DFT results

SnGeSi₂O₈ [P1] / DFT (PBEsol) / incompressibility: 12 GPa
MgCd₂ZnSe₄ [I4̄] / MACE-MPA-0 (machine-learned potential) / incompressibility: 44 GPa
CrReO4 [P-43m] / PET-OMat-S (machine-learned potential) / incompressibility: 30 GPa
Cr₄FeRu₃N₂ [I4/mmm] / MACE-MPA-0 (machine-learned potential) / incompressibility: 237 GPa
MgZnSiO₄ [Imma] / DFT (PBE) / incompressibility: 179 GPa
Cd₆S₃TeSe₂ [P31m] / DFT (PBE) / incompressibility: 46 GPa
InAl₇N₄P₄ [Cm] / PET-MAD-S 1.6 (machine-learned potential) / incompressibility: 125 GPa
BaSr [Pm3̄m] / DFT (PBEsol) / incompressibility: 11 GPa
Mg₂SnSiO₆ [Cc] / SevenNet-l3i5 (machine-learned potential) / incompressibility: 70 GPa
Sc3In2GaN6 [R3] / r2SCAN+D3(BJ) / incompressibility: 147 GPa
Co₂PtCu [Pmmm] / PET-OMat-S (machine-learned potential) / incompressibility: 184 GPa
CsRb₃Ga₄S₈ [C2] / PET-OMat-S (machine-learned potential) / incompressibility: 14 GPa